| Compound | Space group | System | Theory | Result |
|---|---|---|---|---|
| tetragonal Cu<sub>2</sub>As (001) | P4/nmm | - | RPBE | ΔE_H (RPBE) 0.52 eV; CH<sub>3</sub> adsorption energy (RPBE) 1.34 eV; relative adsorption energy E<sub>ad</sub>(H) − E<sub>ad</sub>(CH<sub>3</sub>) at the RPBE level -0.82 eV |
| MnFeP4 | P2/m | (10-1) surface | RPBE | ΔE_H (RPBE) -0.12 eV |
| ZrCuGeAs | P4/nmm | (112) surface | RPBE | ΔE_H (RPBE) -0.45 eV; ΔE_N (RPBE) 0.03 eV; ΔE_H* − ΔE_N* (RPBE) -0.48 eV |
| orthorhombic Tm<sub>3</sub>Cu<sub>4</sub>Ge<sub>4</sub> (121) | Immm | - | RPBE | ΔE_H (RPBE) -0.30 eV |
| α-NiAs<sub>2</sub> (001) | - | - | RPBE | ΔE_H (RPBE) 0.27 eV |
| orthorhombic FeVAs2(101) surface | Pmn21 | - | RPBE | ΔE_H (RPBE) -0.12 eV; ΔE_S (RPBE) -0.93 eV; ΔE_H* − ΔE_S* (RPBE) 0.82 eV |
| W3ReGeAs5 | Cm | (100) surface | RPBE | ΔE_H (RPBE) -0.47 eV; ΔE_S (RPBE) -1.16 eV; ΔE_H* − ΔE_S* (RPBE) 0.69 eV |
| orthorhombic V<sub>3</sub>WB<sub>4</sub> (211) | Amm2 | - | RPBE | ΔE_H (RPBE) -0.59 eV; OH adsorption energy (RPBE) -0.80 eV; relative adsorption energy E<sub>ad</sub>(H) − E<sub>ad</sub>(OH) at the RPBE level 0.21 eV |